YRu2Zn2C in #123, Cl_C defect, 1/4 substitution by HSE06 => density of states within about 0.4 eV of the Fermi level 0.295 states/eV per atom
β-Ti3Au, Cd_Au defect, 1/16 substitution by r2SCAN => density of states within about 0.4 eV of the Fermi level 0.977 states/eV per atom